{"compound": "isolated Ru adatom on 1 ML pseudomorphic Ag/Ru(0001)", "method": "r²SCAN+rVV10", "remark": "the added element's arrangement is assumed", "closest Ag separation at the energetically most favourable adsorption site [Å]": 2.68, "adatom z coordinate at its ground-state site, with the clean surface's topmost atom at z = 0 [Å]": 2.13, "Bader charge in the ground-state adsorption site [e]": 0.19, "abs(m_s) of the adatom from Hirshfeld partitioning, lowest-energy adsorption site [μ_B]": 2.86, "E_hcp − E_fcc [eV]": 0.019}